{"compound": "AuRhS2", "space_group": "P63/mmc", "method": "hybrid DFT (HSE06)", "calculated E_gap [eV]": 1.58}